Crystal  Symmetry  Theory  Result
Ca<sub>3</sub>BiTe  Cmce, No. 64  r²SCAN shifted to the HSE06 gap + SOC  refractive index along the a axis at 589 nm 3.05; real part of the refractive index for E ∥ b at 589 nm 3.61; index of refraction for c-polarized light (589 nm) 3.51
Na<sub>4</sub>LiOsO<sub>6</sub>  C2/m, No. 12  r²SCAN shifted to the HSE06 gap  real part of the refractive index for E ∥ b at 589 nm 0.94; n(589 nm) at 3° from the a axis 1.85; index of refraction at 589 nm almost perpendicular to the ab-plane 2.21